ordered K₁.₅Rb₀.₅GeI₄ (Amm2)
functional: HSE06
density: 3.644 g/cm3
⟨dNN⟩: 3.125 Å
length of lattice vector a: 8.287 Å
b lattice parameter: 8.285 Å
lattice constant c: 18.10 Å
average bond length from Rb to its 9 closest atoms: 3.979 Å